First-principles data

ScNb$_{2}$Ge$_{2}$ (scandium niobium germanide) in P4/mbm, tetragonal | DFT (r2SCAN) | nearest neighbours (Ge–Ge) 2.61 Å | nearest neighbours (Nb–Ge) 2.68 Å | nearest neighbours (Sc–Ge) 2.74 Å
La$_{7}$NBr$_{12}$ in R$\bar{3}$, rhombohedral | r²SCAN+rVV10 | nearest neighbours (La–N) 2.59 Å | nearest neighbours (La–Br) 3.00 Å
V-Fe-Sn compound V$_{5}$Fe$_{6}$Sn in Immm, orthorhombic | DFT (r2SCAN) | nearest neighbours (V–Fe) 2.45 Å | nearest neighbours (Fe–Sn) 2.67 Å
RbCuFe$_{2}$Cl$_{8}$ (rubidium copper iron chloride) in C2/m, monoclinic | r²SCAN+U+rVV10 | nearest neighbours (Fe–Cl) 2.21 Å | nearest neighbours (Cu–Cl) 2.37 Å | nearest neighbours (Rb–Cl) 3.29 Å
CsCu$_{5}$Se$_{3}$ (cesium copper selenide) in Pmma, orthorhombic | DFT (r2SCAN) | nearest neighbours (Cu–Se) 2.36 Å | nearest neighbours (Cs–Se) 3.59 Å
CdZnF5 in C2/c | DFT (r2SCAN) | nearest neighbours (Zn–F) 1.88 Å | nearest neighbours (Cd–F) 2.12 Å
PbCl6F2 in P-1 | r²SCAN+rVV10 | nearest neighbours (Cl–Cl) 2.00 Å | nearest neighbours (Pb–F) 2.25 Å | nearest neighbours (Pb–Cl) 2.36 Å
Sc5PS4 in Immm | DFT (r2SCAN) | nearest neighbours (Sc–P) 2.59 Å | nearest neighbours (Sc–S) 2.61 Å
Cs$_{2}$CdNp$_{3}$S$_{8}$ (cesium cadmium neptunium sulfide) in Cm, monoclinic | r²SCAN+rVV10 | nearest neighbours (Cd–S) 2.61 Å | nearest neighbours (Np–S) 2.67 Å | nearest neighbours (Cs–S) 3.31 Å
Am$_{2}$ReO$_{5}$ (americium rhenium oxide) in I4/m, tetragonal | DFT (r2SCAN) | nearest neighbours (Re–O) 1.93 Å | nearest neighbours (Am–O) 2.35 Å
Cu3Ge in Fm-3m | DFT (r2SCAN) | nearest neighbours (Cu–Cu) 2.53 Å | nearest neighbours (Cu–Ge) 2.53 Å
BaRhP (barium rhodium phosphide) in Cmce, orthorhombic | DFT (r2SCAN) | nearest neighbours (Rh–P) 2.24 Å | nearest neighbours (Ba–Rh) 3.39 Å
HfMn2Ni9 in P4/mmm | DFT (r2SCAN) | nearest neighbours (Mn–Ni) 2.50 Å | nearest neighbours (Ni–Ni) 2.50 Å | nearest neighbours (Hf–Ni) 2.55 Å
Rb5NbS4F2 in Amm2 | r²SCAN+rVV10 | nearest neighbours (Nb–S) 2.28 Å | nearest neighbours (Rb–F) 2.66 Å
Nb$_{3}$CoAl$_{3}$Si$_{2}$ (niobium cobalt aluminum silicide) in P$\bar{6}$2m, hexagonal | DFT (r2SCAN) | nearest neighbours (Co–Al) 2.38 Å | nearest neighbours (Al–Si) 2.53 Å | nearest neighbours (Nb–Si) 2.66 Å
La$_{2}$ZrPt$_{4}$Ge$_{3}$ (lanthanum zirconium platinum germanide) in P$\bar{4}$m2, tetragonal | DFT (r2SCAN) | nearest neighbours (Pt–Ge) 2.46 Å | nearest neighbours (Zr–Pt) 2.66 Å | nearest neighbours (La–Ge) 3.30 Å
Ba$_{2}$Pd$_{4}$Bi$_{3}$Sb (barium palladium bismuth antimonide) in P$\bar{4}$m2, tetragonal | r²SCAN+rVV10 | nearest neighbours (Pd–Bi) 2.75 Å | nearest neighbours (Pd–Sb) 2.75 Å | nearest neighbours (Ba–Pd) 3.59 Å
Mn$_{2}$Co$_{2}$NiPtGa$_{2}$ in P$\bar{4}$m2, tetragonal | DFT (r2SCAN) | nearest neighbours (Co–Ga) 2.50 Å | nearest neighbours (Mn–Co) 2.50 Å | nearest neighbours (Mn–Ni) 2.50 Å | nearest neighbours (Pt–Ga) 2.58 Å
Rb$_{3}$BiPu$_{2}$O$_{9}$ (rubidium bismuth plutonium oxide) in C2, monoclinic | r²SCAN+U | nearest neighbours (Pu–O) 1.86 Å | nearest neighbours (Bi–O) 2.10 Å | nearest neighbours (Rb–O) 3.04 Å
Co$_{2}$V$_{2}$O$_{7}$ (cobalt vanadium oxide) in P2$_{1}$/c, monoclinic | r²SCAN+U | nearest neighbours (V–O) 1.64 Å | nearest neighbours (Co–O) 2.01 Å
Ba5P4 in Pnma | r²SCAN+rVV10 | nearest neighbours (P–P) 2.30 Å | nearest neighbours (Ba–P) 3.18 Å
Hf$_{6}$P$_{2}$S in C2/m, monoclinic | DFT (r2SCAN) | nearest neighbours (Hf–S) 2.47 Å | nearest neighbours (Hf–P) 2.66 Å
Hf2ON2 in C2/m | DFT (r2SCAN) | nearest neighbours (Hf–N) 2.07 Å | nearest neighbours (Hf–O) 2.07 Å
C6H18FeHgN4S5Sb2 in P-1 | r²SCAN+rVV10 | nearest neighbours (N–H) 1.02 Å | nearest neighbours (H–C) 1.09 Å | nearest neighbours (N–C) 1.47 Å | nearest neighbours (N–Fe) 2.08 Å | nearest neighbours (Fe–S) 2.35 Å | nearest neighbours (Sb–S) 2.41 Å